Computed values

Within r²SCAN molecular dynamics, the recoil ejection of H from the surface of (110)-oriented Si slab with one Si-H bond per top atom, to which 1.6 HF per nm² is then added (kick along the outward normal to the H atom, which has 1 H-Si bond to the surface and lies 0.71 Å below the highest atom, 1.25 nm² cell at 0 K, one trajectory after a recoil of 4.434 eV) is found to have a maximum attractive force on the departing H atom of 2.77 eV/Å, a H rise at F_max of 1.24 Å, an exit angle relative to the surface normal as the hydrogen breaks free of 38 deg, an in-plane kinetic energy of H on leaving the surface of 0.10 eV, a slab KE as H clears the surface of 0.10 eV and a largest displacement of any substrate atom when the hydrogen atom breaks free of the surface of 0.23 Å.